DFT results

crystal	symmetry	system	functional	energy of the lowest plasmon for the best-conducting or the mean polarisation [eV]
KCu8Se8	Cmmm	wavelength: 633, thickness: 10	r2SCAN, for the best-conducting or the mean polarisation	2.00
Ca2YS3	C2/m	-	r2SCAN, for the best-conducting or the mean polarisation	1.84